Computed values

## H-saturated 4H-SiC(000-1), where each top C atom holds one H, etch step (*Si)3CH + OH(g) → (*Si)3C• + H2O(g) (OH• taking H), 0.98 nm² cell
rev-vdW-DF2//r2SCAN+rVV10 results
remark: r2SCAN+rVV10 missed its lab check on barriers; no saddle was found; on the hexagonally stacked one of this polytype's two terraces; semilocal DFT tends to lower or remove radicals' barriers
overall barrier (largest rise from any state to a later one, desorption included): 0.32 eV

## clean Mo(110) surface, band of the symmetric Mo-N stretch of N bonded to two C and two Mo (mixed with the motion of the slab's own bonds; one mode per cell) at the reacting site before the step NMe2* → NMe* + CH3* (earlier: NMe2 is adsorbed alone), 1.1 nm² cell
rev-vdW-DF2 results
remark: not checked against measurements
infrared intensity (per cell, field normal to the surface): 1.8 km/mol

## wurtzite Al0.67Sc0.33N(0001) capacitor with short-circuited Mo(110) electrodes, 8 cation planes thick, ordered alloy with zigzag chains of the rarer cation, bcc Mo strained to fit the film, single domain, with 1/3 O added for each outermost cation at its top interface, at the bottom electrode
PBEsol on r2SCAN+rVV10 geometries results
remark: the same calculation in r2SCAN+rVV10 missed its lab check; an interface reacted; includes any change in the interface's bonding
change in the electron barrier on polarization switching (pointing away from the electrode minus toward it): -0.40 eV

## α-quartz SiO2(0001) with 9.7 geminal silanols per nm², Si atom (bonded to 2 H, and to O of the surface) of intact adsorbed SiH2, coverage 0.70 per nm²
HSE06 ΔSCF on r2SCAN+rVV10 geometries results
remark: its lab check passed, but had no case like this
core-level Si 2p3/2 binding energy (from the vacuum level of the adsorbate-free surface, calibrated to one measured line): 105.75 eV
core-level Si 2p3/2 binding-energy shift (relative to the substrate's own line): -2.99 eV